Simulation summary

[CCSD(T) with measured sublimation enthalpies and rev-vdW-DF2's formation energy of the solid] reaction 12 Al(CH3)2Cl(g) + ScBr3(g) → Al3Sc(s) + 6 Al(CH3)Cl2(g) + 3 AlBr(g) + 18 CH3(g): reaction enthalpy at 298 K = 35.20 eV
[DFT-PBEsol] Al3Ti (I4/mmm), randomly placed Cl atoms on Al sites, D022 structure, 6.2 per 100 lattice sites, or 8% of the Al sites: minimum interatomic distance r_min for Cl-Cl pairs = 2.81 Å, closest Cl···Ti contact = 2.38 Å, closest Cl···Al contact = 2.53 Å, minimum interatomic distance r_min for Ti-Ti pairs = 3.24 Å, closest Ti···Al contact = 2.61 Å, minimum interatomic distance r_min for Al-Al pairs = 2.58 Å
[DFT-HSE06] polar orthorhombic (Pca21) Hf0.5Zr0.5O2 with Sc on 9.38% of the cation sites and P on 9.38% of the cation sites, stress-free, one quasi-random Hf13Zr13Sc3P3O64 cell: orientationally averaged static dielectric constant, clamped cell = 23.5, static relative permittivity ε_r along the long axis a at constant strain = 19.4, b-axis static k value at fixed strain = 25.1, low-frequency dielectric constant along [001], the polar axis, at constant strain = 25.8
[DFT-HSE06] C on Si's site with added F near the interface of SiO2 on the polar faces of 4H-SiC, 0.8 Å into the 4H-SiC from interface 1, the Si face, (0001), of 4H-SiC against SiO2 (remark: one site in one model; not checked against measurements): binding energy (positive if bound) relative to interstitial F 7.3 Å into the 4H-SiC, Fermi level at mid-gap of 4H-SiC = 5.36 eV, binding energy (positive if bound) relative to interstitial F 7.3 Å into the 4H-SiC, Fermi level at the CBM of 4H-SiC = 3.49 eV